Calculated properties

The (10-10) surface of Lu3NiGa5 [P-62m] (no spin) was studied in DFT (r2SCAN), where its specific surface energy equals 1.43 J/m2.
Within r2SCAN+rVV10, HfPdCuIn [#216] is found to have a K0 of 154 GPa.
Within r2SCAN+rVV10, Hg3MoO6 [#2] is found to have a mean atomic volume of 15.1 Å^3/atom.
Within derived from AMSET without the carriers' screening of phonons (r2SCAN's bands fitted to HSE06's, with spin-orbit coupling), and from the phonons' Boltzmann equation (r2SCAN), ordered Mg0.25Cd0.25Zn0.5Te [#121] is found to have a p-type zT_max at 900 K with κ_lat extrapolated from 300 K of 0.544.
Within DFT (r2SCAN), the (107) facet of Mn2Al [#139] is found to have an E_vac − EF of 4.08 eV.
The (001) facet of Zr3Sb [#82] was studied in DFT (r2SCAN), where its E_vac − EF equals 3.54 eV.
The (11-1) facet of BiInS2 [#11] was studied in r2SCAN+rVV10, where its ionization potential (IP) equals 5.12 eV.
Y4Mg3Ir2 [#10] was studied in DFT (r2SCAN), where its ΔEf equals -0.49 eV atom⁻¹.
Experiment gives Tb (P63/mmc) a saturation moment per atom of 9.24 μB (extrapolated to 0 K). Within DFT (r2SCAN), beta-terbium (remark: 4f moments left out) is found to have a magnetic moment per atom of 0.00 μB per atom.
The (211) facet of MgZrGa2 [#123] was studied in DFT (r2SCAN), where its specific surface energy equals 1.32 J/m2.
Nb6SiC3 [#11] was studied in DFT (r2SCAN), where its shear modulus μ equals 105 GPa and its modulus of elasticity in tension equals 275 GPa.
Within Boltzmann equation in r2SCAN, Al5Sb3Te3 [#8] (temperature: 300) is found to have a lattice thermal conductivity (κxx + κyy + κzz)/3 at 300 K (r2SCAN, BTE) of 10.21 W m⁻¹ K⁻¹, a lattice thermal conductivity along the least conductive direction at 300 K (BTE, r2SCAN) of 9.20 W m⁻¹ K⁻¹, a max/min LTC anisotropy at 300 K (DFT-r2SCAN + BTE) of 1.24, a mean relative phonon linewidth at 300 K (r2SCAN) of 0.4 % and a relative coherence contribution to the lattice thermal conductivity at 300 K (r2SCAN) of 0.67 %.